Lu4FeC3 in Pm-3m by DFT-r2SCAN → E_form 0.18 eV atom⁻¹